Computed values

* bare Pt(111), one impact of a neutral 4 eV Xe atom, incident at 45° from the normal, on a line that passes 1.71 Å from Pt at the top and 0.47 Å from Pt at the top, slab at 0 K, depths below the host's highest atom, negative above it: r2SCAN molecular dynamics (remark: one trajectory, not a mean) kinetic energy of the projectile at t = 142.2 fs 2.31 eV, kinetic energy of the projectile at t = 172.2 fs 2.19 eV, kinetic energy of the projectile at t = 244.2 fs 2.77 eV, kinetic energy of the projectile at t = 304.2 fs 2.81 eV, kinetic energy of the projectile at t = 364.2 fs 2.75 eV, kinetic energy of the projectile at t = 430.2 fs 2.71 eV
* gas-phase reaction BH2OC(CH3)(CHC(CH3)(O)) → BHOC(CH3)(CHC(CH3)(O)) + H: CCSD(T)//PBE0-D3(BJ) (remark: not checked against measurements) 298 K enthalpy of reaction 241.4 kJ/mol
* a-InGaZnO₄ model prepared by cooling at 3 K/ps, H atom (neighbours Ga at 1.53 Å (which has 3 O); nearest O at 2.48 and 2.49 Å) at an O vacancy holding one H (charge -1; as H on metal; the missing O was bonded to 3 Ga; nearest metals Ga at 1.9 Å, Ga at 2.4 Å, Ga at 2.5 Å, Ga at 2.7 Å and Zn at 3.4 Å): LAK on r2SCAN geometries (remark: such values missed their lab check, which had only other elements; a learned potential made the glass; it may ionize in a larger cell; metals trap two of the electrons, and in HSE06 such forms are almost never as stable as charge +1) C_Q(²H) 0.094 MHz, electric-field-gradient (EFG) asymmetry η 0.03
* otherwise H-terminated Si(110), band of the Si-H stretch of SiH bonded to three Si (2 modes per cell) at the reacting site before the step AsH3(g) → AsH2* + H* (at two bonded surface atoms (bare Si and bare Si)), 1.3 nm² cell: PBEsol (remark: not checked against measurements; rough, from few k-points) in-plane IR intensity per cell (x + y) 160 km/mol
* otherwise adsorbate-free GaN(101̄0) surface, reaction CH3* + H* → CH2* + H2(g) (elimination from an adsorbed fragment; the group's H leaves with the other site's H) at two bonded surface atoms (Ga-CH3 and N-H), 1.32 nm² cell: transition-state theory on RPBE//r2SCAN+rVV10 (remark: not checked against measurements) log10(k/s⁻¹) at 700 °C -8.3, log10(k/s⁻¹) at 900 °C -4.6, log10(k/s⁻¹) at 1100 °C -1.9
* CH₃CH* -> CH₂CH* + H* on RhSi(011) with the MnP structure, Si-terminated, in the b < a < c setting: r2SCAN+rVV10//rev-vdW-DF2 (remark: not checked against measurements) surface reaction energy ΔE, each adsorbate in its own cell 0.22 eV
* Ga₉Pd₂Lu₃ in Immm, #71, r2SCAN structure, axes a < b < c: HSE06 + Boltzmann transport with a constant mean free path (remark: the same calculation in r2SCAN missed its lab check; a component's sign depends on the scattering that is assumed) low-field ordinary Hall constant at 295 K for a field applied along the a direction (positive if hole-like) 6.76 ×10⁻¹⁰ m³/C, ordinary Hall coefficient R0 at 295 K in a weak field parallel to b (negative for electron-like carriers) -2.30 ×10⁻¹⁰ m³/C, ordinary Hall coefficient R0 in the low-field limit (T = 295 K, H ∥ c, negative for electrons) -5.14 ×10⁻¹⁰ m³/C, directionally averaged low-field Hall coefficient R0 at T = 295 K -0.225 ×10⁻¹⁰ m³/C
* monoclinic HfO₂, space group P21/c, with La on 6.25% and Ta on 6.25% of cation sites, clamped to the polar phase's (001) plane at -2% biaxial strain, in its own lowest orientation, one quasi-random Hf28La2Ta2O64 cell: r2SCAN+rVV10 (remark: not checked against measurements) shortest edge length of the pseudo-cubic unit cell 4.957 angstrom, intermediate pseudocubic lattice constant 5.150 angstrom, longest pseudocubic axis 5.377 angstrom